First-principles data

According to r2SCAN-D4//ωB97X-D3(BJ), the gas-phase dissociative ionization e⁻ + Ge(hmds)2 → Ge(hmds) + hmds⁺ (rearranged) + 2 e⁻ (hmds: bis(trimethylsilyl)amido) (remark: not checked against measurements) has a reaction threshold energy from thermochemistry at 0 K of 9.10 eV.
According to r2SCAN-D4//ωB97X-D3(BJ), the gas-phase dissociative electron attachment e⁻ + P(NEtMe)2(OH) → P(NEtMe)2⁻ + OH (remark: not checked against measurements) has a reaction threshold energy from thermochemistry at 0 K of 3.46 eV.
According to r2SCAN-D4//ωB97X-D3(BJ), gas-phase electron-impact dissociative ionization of ZrCl3(hmds) to ZrCl3⁺ + hmds, with 2 electrons outgoing (hmds: bis(trimethylsilyl)amido) (remark: not checked against measurements) has a reaction threshold energy from thermochemistry at 0 K of 12.20 eV.
At the CCSD(T)//ωB97X-D3(BJ) level, the gas-phase dissociative ionization e⁻ + CoCp(C2H4) → CoCp⁺ + C2H4 + 2 e⁻ (remark: not checked against measurements; spin-contaminated) shows a reaction threshold energy from thermochemistry at 0 K of 8.69 eV.
According to CCSD(T)//ωB97X-D3(BJ), the gas-phase dissociative electron attachment e⁻ + BMe2(CH2Ph) → BMe2 + CH2Ph⁻ (remark: not checked against measurements) has a reaction threshold energy from thermochemistry at 0 K of 3.03 eV.
At the r2SCAN-D4//ωB97X-D3(BJ) level, the gas-phase ion-pair formation e⁻ + V(OH)(OEt)3 → V(OEt)3⁺ + OH⁻ + e⁻ (remark: not checked against measurements) shows a reaction threshold energy from thermochemistry at 0 K of 8.61 eV.
According to PBE0-D3(BJ)//ωB97X-D3(BJ), the gas-phase dissociative ionization e⁻ + Pt(CO)3(PMe3) → Pt(CO)2(PMe3)⁺ + CO + 2 e⁻ (remark: not checked against measurements) has a reaction threshold energy from thermochemistry at 0 K of 7.82 eV.
According to CCSD(T)//ωB97X-D3(BJ), the gas-phase dissociative ionization e⁻ + Ti(NMe2)(OH)3 → Ti(NMe2)(OH)2 + OH⁺ + 2 e⁻ (remark: not checked against measurements) has a reaction threshold energy from thermochemistry at 0 K of 17.62 eV.
At the ωB97M-V//ωB97X-D3(BJ) level, the gas-phase ion-pair formation e⁻ + CoCp(CO)(NMe3) → Co(CO)(NMe3)⁺ + Cp⁻ + e⁻ (remark: not checked against measurements; the double hybrid and the other functionals disagree; a ground state's spin is unsure) shows a reaction threshold energy from thermochemistry at 0 K of 6.66 eV.
At the CCSD(T)//ωB97X-D3(BJ) level, the gas-phase ion-pair formation e⁻ + MoCl3(OEt) → MoCl3⁻ + OEt⁺ (rearranged) + e⁻ (remark: not checked against measurements) shows a reaction threshold energy from thermochemistry at 0 K of 7.22 eV.
According to r2SCAN-D4//ωB97X-D3(BJ), the gas-phase dissociative ionization e⁻ + CoCp(CO)(thf) → CoCp(CO) + THF⁺ + 2 e⁻ (thf: tetrahydrofuran) (remark: not checked against measurements; a ground state's spin is unsure) has a reaction threshold energy from thermochemistry at 0 K of 9.39 eV.
At the ωB97M-V//ωB97X-D3(BJ) level, the gas-phase ion-pair formation e⁻ + ZrCl3(NMe2) → ZrCl3⁻ + NMe2⁺ (rearranged) + e⁻ (remark: not checked against measurements; a ground state's spin is unsure) shows a reaction threshold energy from thermochemistry at 0 K of 8.16 eV.
According to CCSD(T)//ωB97X-D3(BJ), the gas-phase dissociative ionization e⁻ + SiF2(OSiMe3) → SiF2⁺ + OSiMe3 + 2 e⁻ (remark: not checked against measurements) has a reaction threshold energy from thermochemistry at 0 K of 14.53 eV.
At the r2SCAN-D4//ωB97X-D3(BJ) level, the dissociative (e,2e) reaction of gas-phase BCl2(NiPr2) leading to neutral BCl2 and structurally rearranged NiPr2⁺ (remark: not checked against measurements) shows a reaction threshold energy from thermochemistry at 0 K of 9.53 eV.
At the r2SCAN-D4//ωB97X-D3(BJ) level, the gas-phase dissociative ionization e⁻ + V(NtBu)I3 → VI3 + NtBu⁺ (rearranged) + 2 e⁻ (remark: not checked against measurements; the double hybrid and the other functionals disagree) shows a reaction threshold energy from thermochemistry at 0 K of 10.20 eV.
At the B2GP-PLYP-D3(BJ)//ωB97X-D3(BJ) level, the gas-phase dissociative ionization e⁻ + SbMe2(NHtBu) → SbMe(NHtBu)⁺ + CH3 + 2 e⁻ (remark: not checked against measurements) shows a reaction threshold energy from thermochemistry at 0 K of 8.63 eV.
At the ωB97M-V//ωB97X-D3(BJ) level, the gas-phase dissociative ionization e⁻ + Co(CO)(NO)(PMe3) → Co(CO)(PMe3) + NO⁺ + 2 e⁻ (remark: not checked against measurements; far from the other functionals; spin-contaminated) shows a reaction threshold energy from thermochemistry at 0 K of 11.09 eV.
According to CCSD(T)//ωB97X-D3(BJ), the gas-phase dissociative electron attachment e⁻ + LaEt3 → LaEt2⁻ (rearranged) + C2H5 (remark: not checked against measurements) has a reaction threshold energy from thermochemistry at 0 K of 1.90 eV.
At the PBE0-D3(BJ)//ωB97X-D3(BJ) level, the gas-phase dissociative ionization e⁻ + TaCl2(NMe2) → TaCl2 + NMe2⁺ (rearranged) + 2 e⁻ (remark: not checked against measurements; a ground state's spin is unsure) shows a reaction threshold energy from thermochemistry at 0 K of 9.77 eV.
According to r2SCAN-D4//ωB97X-D3(BJ), the ion-pair process e⁻ + SnH3(NiPr2)(g) → SnH3⁻(g) + NiPr2⁺(g, rearranged) + e⁻ (remark: not checked against measurements) has a reaction threshold energy from thermochemistry at 0 K of 5.09 eV.
According to r2SCAN-D4//ωB97X-D3(BJ), the gas-phase dissociative electron attachment e⁻ + Pd(OH)(dmap) → Pd(OH) + dmap⁻ (dmap: 1-dimethylamino-2-propoxo) (remark: not checked against measurements) has a reaction threshold energy from thermochemistry at 0 K of 1.59 eV.
According to ωB97M-V//ωB97X-D3(BJ), the gas-phase dissociative ionization e⁻ + PdMe2(PMe3) → PdMe(PMe3)⁺ + CH3 + 2 e⁻ (remark: not checked against measurements) has a reaction threshold energy from thermochemistry at 0 K of 7.77 eV.
At the B2GP-PLYP-D3(BJ)//ωB97X-D3(BJ) level, the gas-phase dissociative ionization e⁻ + Nb(SiMe3)F4 → NbF4 + SiMe3⁺ + 2 e⁻ (remark: not checked against measurements) shows a reaction threshold energy from thermochemistry at 0 K of 8.27 eV.
At the PBE0-D3(BJ)//ωB97X-D3(BJ) level, the gas-phase dissociative ionization e⁻ + TaF4(SMe) → TaF4 + SMe⁺ (rearranged) + 2 e⁻ (remark: not checked against measurements) shows a reaction threshold energy from thermochemistry at 0 K of 11.23 eV.
According to r2SCAN-D4//ωB97X-D3(BJ), the gas-phase dissociative ionization e⁻ + Te(NH2)(NHtBu) → Te(NH2)⁺ + NHtBu + 2 e⁻ (remark: not checked against measurements; a ground state's spin is unsure) has a reaction threshold energy from thermochemistry at 0 K of 10.01 eV.
At the r2SCAN-D4//ωB97X-D3(BJ) level, the gas-phase dissociative electron attachment e⁻ + SeH(hmds) → Se(hmds)⁻ + H (hmds: bis(trimethylsilyl)amido) (remark: not checked against measurements) shows a reaction threshold energy from thermochemistry at 0 K of 0.87 eV.
At the ωB97M-V//ωB97X-D3(BJ) level, electron-impact cracking of GaCl2(NiPr2) gas to GaCl(NiPr2)⁺ + Cl + 2e⁻ (remark: not checked against measurements) shows a reaction threshold energy from thermochemistry at 0 K of 10.84 eV.
At the CCSD(T)//ωB97X-D3(BJ) level, the gas-phase dissociative electron attachment e⁻ + BBr3(NHMe2) → BBr2(NHMe2)⁻ + Br (remark: not checked against measurements) shows a reaction threshold energy from thermochemistry at 0 K of 3.64 eV.
According to B2GP-PLYP-D3(BJ)//ωB97X-D3(BJ), the gas-phase dissociative ionization e⁻ + TiCl3(Me-amd) → TiCl2(Me-amd)⁺ + Cl + 2 e⁻ (Me-amd: N,N'-dimethylacetamidinato) (remark: not checked against measurements) has a reaction threshold energy from thermochemistry at 0 K of 10.15 eV.
At the r2SCAN-D4//ωB97X-D3(BJ) level, the gas-phase dissociative electron attachment e⁻ + Ti(vinyl)(NMe2)3 → Ti(NMe2)3⁻ + C2H3 (remark: not checked against measurements; a ground state's spin is unsure) shows a reaction threshold energy from thermochemistry at 0 K of 3.09 eV.
At the CCSD(T)//ωB97X-D3(BJ) level, the gas-phase dissociative electron attachment e⁻ + GaH(NMe2)2 → Ga(NMe2)2⁻ + H (remark: not checked against measurements) shows a reaction threshold energy from thermochemistry at 0 K of 1.87 eV.
At the r2SCAN-D4//ωB97X-D3(BJ) level, the gas-phase dissociative electron attachment e⁻ + Y(NMe2)2(OH) → Y(NMe2)2⁻ + OH (remark: not checked against measurements) shows a reaction threshold energy from thermochemistry at 0 K of 4.61 eV.